Q: What does HSE06 give for Zn on Ga's site next to interstitial H in zinc-blende GaP (space group F-43m) (charge -1, spin 1/2, about Cs symmetry, nucleus: P with 4 Ga at 2.36 to 2.38 Å, 2.38 Å from the atom with the most spin, mean of 2 alike) (remark: this charge is never the stable one; the isotropic part lacks core polarization)?
A: The isotropic hfcc a(³¹P) is 68.1 MHz and the ³¹P anisotropic hyperfine coupling constant b (A∥ = a + 2b) is 9.27 MHz.